Computed values

Nitrogen on the oxygen site adjacent to a hydrogen interstitial defect in α-quartz germania (charge 0, atom: Ge with 3 O at 1.76 Å and 1 N at 1.81 Å, 1.8 Å from the defect) was studied in PBEsol ΔSCF on r2SCAN geometries (remark: such values missed their lab check), where its core-level Ge 2p binding-energy shift (relative to the perfect crystal) equals -0.23 eV.
Within r2SCAN ΔSCF on HSE06 geometries, a Ge atom (bonded to 4 Ge at 2.43 to 2.46 Å; 2.8 Å from the defect's centre; 8.0 Å into the Ge from the interface) at interstitial H (charge -1; 7.8 Å into the Ge from the interface) in a stack of GeO2/Ge(001) interface (remark: atoms' shifts narrowly missed their lab check; one small model of the interface) is found to have a core-level Ge 2p binding-energy shift (relative to the mean line inside the Ge without the defect) of -0.39 eV.
A Ge atom (bonded to 3 Si at 2.40 to 2.55 Å; 2.0 Å from the defect's centre; 7.3 Å into the Si0.75Ge0.25 from the interface) at a Ge vacancy (charge 0; 6.3 Å into the Si0.75Ge0.25 from the interface) in a stack of SiO2 on Si0.75Ge0.25(001) biaxially strained to the Si lattice constant was studied in PBEsol ΔSCF on HSE06 geometries (remark: atoms' shifts narrowly missed their lab check; one small model of the interface; the alloy is an ordered stand-in; not converged with the cell's size), where its core-level Ge 2p binding-energy shift (relative to the same atom without the defect) equals -0.32 eV and its initial-state part of the Ge 2p shift (relative to the same atom without the defect) equals -0.02 eV.